Ti4WCu3 (space group P4/mmm) / TPSS (remark: doubtful: it includes the strain energy of another functional's geometry) / E_f: -0.03 eV per atom
Ti2NiAl3 (space group P3m1) / DFT (PBEsol) / E_f: -0.20 eV per atom
K4GaI5 (space group I4) / PET-MAD-S 1.6 (machine-learned potential) / E_f: -1.54 eV per atom
MnNi3Ga2 (space group P-3m1) / WC (remark: doubtful: it includes the strain energy of another functional's geometry) / E_f: -0.33 eV per atom
KLiSeO4 (space group F-43m) / DFT (PBEsol) / E_f: -1.44 eV per atom
BiSbTe5 (space group Cm) / vdW-DF3-opt1 / E_f: 0.00 eV per atom
Ge3S2Se (space group C2/c) / PET-OMat-S (machine-learned potential) / E_f: -0.20 eV per atom
ScZrRuFe (space group F-43m) / DFT (PBEsol) / E_f: -0.39 eV per atom
AlNbO4 (space group F-43m) / DFT-LDA (remark: doubtful: it includes the strain energy of another functional's geometry) / E_f: -3.01 eV per atom
Ba4Si2SeS7 (space group P1) / PET-OMat-S (machine-learned potential) / E_f: -1.60 eV per atom
KAuC2 (space group P4/mmm) / DFT-LDA / E_f: 0.30 eV per atom
Hg3ZnSe2STe (space group Cm) / r2SCAN meta-GGA / E_f: -0.35 eV per atom
YSc2Pd3 (space group P4/mmm) / DFT-LDA / E_f: -0.93 eV per atom
Sc4RuAg3 (space group P4/mmm) / MS0 / E_f: -0.48 eV per atom
Cu4ZnAl (space group C2/m) / DFT (PBEsol) / E_f: -0.14 eV per atom
Sr2HgF6 (space group Immm) / r2SCAN+D3(BJ)-ATM / E_f: -3.38 eV per atom